First-principles data

Formula, Case, Method, Ta-O distance (breaking bond) [Å], Mayer bond order (MBO) of the Ta–O bond being broken, H···H distance (breaking bond) [Å], H-H Mayer bond order (breaking bond), Incipient Ta–H bond distance [Å], Mayer bond order of the forming Ta-H bond
TS of the protolysis TaH3(CH3O)2(g) + H2(g) → TaH4(CH3O)(g) + CH3OH(g), on the singlet potential energy surface, ωB97X-D3(BJ), 2.09, 0.57, 1.14, 0.37, 1.99, 0.53